Computed values

Calculations on a surface Hf atom (bonded to 6 O, and to Cl of the adsorbate; 1.1 Å below the adsorbate-free surface's top heavy atom; Hf-O 2.04 to 2.22 Å, Hf-adsorbate Cl 2.73 Å) beside intact adsorbed SiCl4 on monoclinic HfO2(001) hydroxylated to 7.6 bridged OH groups/nm² (coverage 0.95 per nm²) with HSE06 ΔSCF on r2SCAN+rVV10 geometries (remark: its lab check passed, but had no case like this; less sure for a transition metal in a compound) yield an EB(Hf 4f7/2) − EB(substrate Hf 4f7/2) of 0.52 eV.
With HSE06 ΔSCF on r2SCAN+rVV10 geometries, we obtain for a Hf atom (in C7H17HfN2O2; bonded to 2 N and 2 O, and to 2 O of the surface) of the adsorbed product of the step O-Hf(NEtMe)3* + HCOOH → O-Hf(NEtMe)2(O2CH)* + HNEtMe (earlier: Hf(NEtMe)4 binds at O-H and loses NEtMe as HNEtMe) on SiO2(101) (α-cristobalite, single SiOH: 4.9 nm⁻²) (coverage 0.61 per nm²) (remark: not checked against measurements; the product may have lower forms; less sure for a transition metal in a compound) a hafnium 4f7/2 photoemission binding-energy shift ΔEb, referenced to Hf bound to 4 N in tetrakis(ethylmethylamino)hafnium gas of 1.75 eV.